Simulation summary

DFT-PBEsol gives Mg3HgO4 in P-6m2 (remark: without LO-TO splitting) a top zone-centre optical mode of 555 cm^-1. PET-OMAD-S (machine-learned potential) gives cristobalite-type boron orthophosphate (under an applied pressure of 8 GPa) (remark: without LO-TO splitting) a top zone-centre optical mode of 1080 cm^-1. PET-MAD-S 1.6 (machine-learned potential) predicts that the zinc rhodium copper silicide ZnRhCuSi in F-43m, No. 216 (remark: without LO-TO splitting) has a top zone-centre optical mode of 256 cm^-1. DFT-PBEsol gives the Ta-Li compound Ta₃Li₂ in I4/mmm, No. 139 (keeping the Ta₃Cu₂ lattice) (remark: without LO-TO splitting) a top zone-centre optical mode of 473 cm^-1. DFT-HSE06 predicts that AgInCl4 in I-4 (remark: doubtful: it relaxed to a cell whose proportions differ from the given one's by over 8%; without LO-TO splitting) has a top zone-centre optical mode of 317 cm^-1. DFT-PBEsol gives Sn₂Al₂Se₃S in Fmm2, No. 42 (uniaxial [010] strain of -4.5%) (remark: without LO-TO splitting) a top zone-centre optical mode of 440 cm^-1. DFT-r2SCAN predicts that the titanium tantalum carbide Ti₃TaC in Pm-3m, No. 221 (remark: without LO-TO splitting) has a top zone-centre optical mode of 597 cm^-1. DFT-HSE06 gives BaZnGe in P63/mmc (remark: without LO-TO splitting) a top zone-centre optical mode of 192 cm^-1.